Computed values

Compound  Symmetry  Case  observed  Method  Remark  Result
In6TeS5  -  2D sheet, uniaxial ε = -1.5% along the shortest lattice translation  -  SevenNet-0 (machine-learned potential)  -  E_strain 0.902 meV/atom; in-plane uniaxial stress (+ tensile, − compressive) -0.572 N/m
AgIn5S8  F-43m  +1% biaxial strain in the (001) plane  -  PBEsol  -  E_strain 0.680 meV/atom; half-trace of the in-plane stress tensor (compression negative) 0.516 GPa
Sr2ZrSnO6  Pmm2  -  -  vdW-DF-cx  -  computed minimum direct band gap 2.843 eV
monoclinic silver antimony sulfide  C2/c  -  -  r²SCAN  -  shortest Ag–neighbor distance in the first coordination shell 2.389 Å; longest Ag–neighbour distance in the first coordination sphere 2.633 Å
CoNi3Ag2Sn2  Pm  -  -  PBEsol  -  density of states within about 0.2 eV of the Fermi energy 0.829 states/eV per atom; degree of spin polarisation around EF -37.81 %; maximum spin magnetic moment on a single atom 1.271 Bohr magnetons
L12 Mg3Sn  -  -  -  r²SCAN  -  cell volume per atom 22.0 Å^3/atom
fcc cobalt  -  -  bulk modulus 187 GPa (fcc)  PBE  -  bulk modulus B 211 GPa
Nb2WMoS8  Cm  -1.2% biaxial strain in the (100) plane  -  PBE+D3(BJ)  -  cell volume per atom 17.4 Å^3/atom
GeBi2Te4  R-3m  at 8 GPa  GeBi2Te4 (R-3m) at ambient pressure: band gap 0.18 eV  LDA  -  computed electronic band gap 0.00 eV
SbB3N2P2  Pm  under 20 GPa pressure  -  PBE  -  cell volume per atom 9.9 Å^3/atom
Mg2ZnO3  P-3m1  -  -  HSE06@PBE  -  computed electronic band gap 5.01 eV
ZrSiC2  P3m1  -  -  r²SCAN  doubtful: it includes the strain energy of another functional's geometry  formation energy per atom -0.17 eV atom⁻¹